{"compound": "quartz (silicon dioxide)", "space_group": "No. 154", "system": "substitutional Al on the Si site paired with substitutional Al on the Si site, energetically preferred configuration in each charge state", "method": "hybrid DFT (HSE06)", "remark": "not checked against measurements", "lowest principal elastic dipole moment at charge 0 (positive sign: defect expands the lattice) [eV]": -6.2, "intermediate principal elastic dipole component, charge 0 (sign convention: positive = expansive) [eV]": 8.9, "elastic dipole tensor, max. principal value (q = 0, > 0 for expansion) [eV]": 12.4}
{"compound": "ordered Hf0.5Zr0.5O2", "space_group": "No. 7", "system": "substitutional Sc on the Hf site paired with substitutional W on the Hf site, ordered alloy, lowest-energy configuration for each charge state", "method": "hybrid DFT (HSE06)", "remark": "the supercell may bias an open shell's anisotropy; not checked against measurements", "lowest of the three principal elastic dipole components, charge -1, Fermi level pinned to the VBM (positive = lattice dilation) [eV]": -5.1, "intermediate principal value of the elastic dipole tensor (positive = expansive) for charge state -1, Fermi level at the VBM [eV]": -1.6, "maximum eigenvalue of the elastic dipole tensor Pij for q = -1 and EF = E_VBM (positive = expansive) [eV]": -0.6}